Simulation summary

We ran B2GP-PLYP-D3(BJ)//ωB97X-D3(BJ) on the gas-phase dissociative ionization e⁻ + ZnMeCl → ZnMe + Cl⁺ + 2 e⁻ (remark: not checked against measurements) and found that its 0 K thermochemical threshold energy is 17.50 eV. When the aqueous conversion of [Hg(NH3)(OH)(H2O)2]⁺ (distorted seesaw, singlet) to [Hg(NH3)(OH)(H2O)]⁺ (T-shaped, singlet) (balanced with H2O(l)) is calculated with ωB97M-V/SMD//B3LYP-D4 with no outer waters (remark: not checked against measurements), the standard Gibbs energy difference (products − reactants) at 25 °C is -4.1 kJ/mol. We ran r2SCAN with semicore states on an O atom (bonded to 4 In at 2.13 to 2.50 Å) (the higher in coupling of 2 such) in In2O3 in the amorphous state (defect-free quenched configuration #1) (remark: such values missed their lab check; a learned potential made the glass) and found that its nuclear quadrupole coupling constant C_Q of ¹⁷O is 1.99 MHz. When a single Au adatom on Cu(111) is calculated with PBEsol (remark: the same calculation in r2SCAN+rVV10 missed its lab check on barriers), the hopping diffusion barrier E_hop along the lowest-barrier direction is 0.063 eV.